First-principles data

Ru(0001) (clean), band of the C-O stretch of O bonded to C and Ru (one mode per cell) at the reacting site after the step CoCp(CO)2 → Co(C5H5)(CO)* + CO*, 1.0 nm² cell by rev-vdW-DF2 (remark: such values missed their lab check in r2SCAN+rVV10; the product may have lower forms) => harmonic wavenumber 1444 cm^-1
RuCp2 adsorbed on α-cristobalite SiO2(101) with 4.9 OCH3 per nm², coverage 0.61 per nm², intact by ωB97M-V//r2SCAN+rVV10 (remark: not checked against measurements; distant slab atoms move, so it may depend on the cell's size) => electronic adsorption energy ΔE$_{ads}$, exothermic negative -0.63 eV
hexagonal TaSi$_{2}$ (tantalum disilicide) in P6$_{2}$22, hexagonal, unsupported 0.78-nm-thick nanosheet with (10$\bar{1}$1) faces, made, 20 atomic layers, both faces Si-terminated and cut 0.67 Å above the next Si layer by RPBE on rescaled r2SCAN geometries => density of states at the Fermi level 0.505 states/(eV atom)
Al-terminated θ-CuAl$_{2}$(001) precovered with 2.2 acac per nm², with AlI$_{3}$ adsorbed, 1.83 nm² cell, acac: acetylacetonate by optB88-vdW//rev-vdW-DF2 (remark: the same calculation in rev-vdW-DF2 missed its lab check on clean surfaces; the layer rearranges into a higher form than its reference, and a lower one may exist; an adsorbed state may be short-lived; the layer has a lower arrangement that the search missed; the clean surface's cell may differ in width) => ΔΔE_ads vs. clean surface (positive = weaker binding) 0.73 eV